According to DFT-r2SCAN, an O atom (bonded to 1 In, 1 Ga and 1 Zn; 2.99 Å from the defect) at interstitial H (charge +1; as a hydroxyl; nearest metals In at 2.6 Å, Zn at 2.7 Å, In at 2.8 Å, Ga at 3.0 Å and In at 3.1 Å) in low-density a-InGaZnO<sub>4</sub> (ρ = 5.53 g/cm³) (remark: such values missed their lab check; a learned potential made the glass) has a ¹⁷O NMR quadrupolar coupling parameter C_Q of 5.15 MHz and an electric field gradient asymmetry parameter of 0.69.
According to DFT-r2SCAN, an O atom (bonded to 3 In; 2.77 Å from the defect) at an O vacancy holding one H (charge +1; as H on metal; the missing O was bonded to 3 In and 1 Zn; nearest metals In at 2.0 Å, Zn at 2.5 Å, In at 2.6 Å, In at 2.8 Å and In at 3.0 Å) in a-In-Zn-O (cation ratio In:Zn = 5:1) (remark: such values missed their lab check; a learned potential made the glass) has a ¹⁷O NMR quadrupolar coupling parameter C_Q of 5.49 MHz and an electric field gradient asymmetry parameter of 0.53.
According to LAK on r²SCAN geometries, an O atom (bonded to 4 In; 3.46 Å from the defect) at interstitial H (charge +1; as a hydroxyl; nearest metals Zn at 2.4 Å, In at 2.6 Å, Ga at 2.6 Å, In at 2.8 Å and In at 3.1 Å) in amorphous 5:1:3 indium-gallium-zinc oxide (remark: such values missed their lab check; a learned potential made the glass) has a ¹⁷O NMR quadrupolar coupling parameter C_Q of 2.34 MHz.
According to HSE06 on r²SCAN geometries, an O atom (of a hydroxyl; neighbours Zn at 1.95 Å (which has 4 O), Zn at 1.98 Å (4 O), In at 2.28 Å (4 O); H at 1.030 Å; 1.03 Å from the defect) at interstitial H (charge -1; as a hydroxyl; nearest metals Zn at 2.3 Å, Zn at 2.3 Å, Zn at 2.4 Å, Zn at 2.5 Å and Zn at 2.7 Å) in a-In-Zn-O (cation ratio In:Zn = 1:3) (remark: such values missed their lab check; a learned potential made the glass; it may ionize in a larger cell; metals trap two of the electrons, and in HSE06 such forms are almost never as stable as charge +1; includes a lasting rearrangement of the glass) has a ¹⁷O NMR quadrupolar coupling parameter C_Q of -3.22 MHz and an electric field gradient asymmetry parameter of 0.11.
At the DFT-r2SCAN level, an O atom (bonded to 4 In; 3.17 Å from the defect) at interstitial H (charge +1; as a hydroxyl; nearest metals In at 2.5 Å, In at 2.6 Å, In at 2.8 Å, In at 2.9 Å and In at 2.9 Å) in a-In-Ga-O (cation ratio In:Ga = 3:1) (remark: such values missed their lab check; a learned potential made the glass) shows a ¹⁷O NMR quadrupolar coupling parameter C_Q of -0.92 MHz and an electric field gradient asymmetry parameter of 0.57.
At the LAK on r²SCAN geometries level, an O atom (bonded to 1 In and 2 Zn; 1.80 Å from the defect) at interstitial H (charge +1; as a hydroxyl; nearest metals Zn at 2.3 Å, In at 2.6 Å, In at 2.8 Å, In at 2.9 Å and Zn at 3.2 Å) in a-In-Zn-O (cation ratio In:Zn = 1:2) (remark: such values missed their lab check; a learned potential made the glass) shows a ¹⁷O NMR quadrupolar coupling parameter C_Q of 3.83 MHz.
According to HSE06 on r²SCAN geometries, an O atom (bonded to 3 Ga at 1.83 to 1.95 Å) in non-crystalline Ga<sub>2</sub>O<sub>3</sub> (defect-free, quenched sample 4) (remark: such values missed their lab check; a learned potential made the glass) has a ¹⁷O NMR quadrupolar coupling parameter C_Q of 7.01 MHz.
At the r²SCAN with semicore states level, an O atom (bonded to 3 In and 1 Zn at 2.12 to 2.21 Å) in amorphous 1:1:2 indium-gallium-zinc oxide (defect-free, quenched sample 6) (remark: such values missed their lab check; a learned potential made the glass) shows a ¹⁷O NMR quadrupolar coupling parameter C_Q of 2.63 MHz.
According to r²SCAN with semicore states, an O atom (bonded to 1 In and 2 Ga at 1.90 to 2.06 Å) in amorphous 2:2:1 indium-gallium-zinc oxide (defect-free, quenched sample 3) (remark: such values missed their lab check; a learned potential made the glass) has a ¹⁷O NMR quadrupolar coupling parameter C_Q of 5.61 MHz.
According to HSE06 on r²SCAN geometries, an O atom (bonded to 1 Ga and 3 Zn; 3.04 Å from the defect) at interstitial H (charge -1; as H on metal; nearest metals Zn at 1.7 Å, Zn at 1.9 Å, Zn at 2.3 Å, Zn at 2.8 Å and Zn at 3.0 Å) in a-Ga-Zn-O (cation ratio Ga:Zn = 1:1) (remark: such values missed their lab check; a learned potential made the glass; usually not the lowest form at this charge; includes a lasting rearrangement of the glass) has a ¹⁷O NMR quadrupolar coupling parameter C_Q of -2.93 MHz.
According to LAK on r²SCAN geometries, an O atom (bonded to 4 In; 3.73 Å from the defect) at interstitial H (charge -1; as a hydroxyl; nearest metals In at 2.6 Å, In at 2.7 Å, In at 2.7 Å, In at 3.2 Å and In at 3.2 Å) in non-crystalline In<sub>2</sub>O<sub>3</sub> (remark: such values missed their lab check; a learned potential made the glass; it may ionize in a larger cell; metals trap two of the electrons, and in HSE06 such forms are almost never as stable as charge +1; includes a lasting rearrangement of the glass) has a ¹⁷O NMR quadrupolar coupling parameter C_Q of 1.40 MHz.
At the HSE06 on r²SCAN geometries level, an O atom (bonded to 1 Ga and 2 Zn; 2.76 Å from the defect) at an O vacancy holding one H (charge +1; as H on metal; the missing O was bonded to 1 In, 1 Ga and 1 Zn; nearest metals Zn at 1.8 Å, In at 2.2 Å, Ga at 2.7 Å, Zn at 3.3 Å and Zn at 3.7 Å) in amorphous In-Ga-Zn oxide (In:Ga:Zn = 1:3:2) (remark: such values missed their lab check; a learned potential made the glass) shows a ¹⁷O NMR quadrupolar coupling parameter C_Q of 4.15 MHz.